Computed values

Compound & Symmetry & Case & Theory & γ$_{surf}$ [J/m2] \\
\hline
KLiYF$_{5}$ & P2$_{1}$/c & (11$\bar{1}$)-oriented surface, 2 F termination above K & r²SCAN & 0.40 \\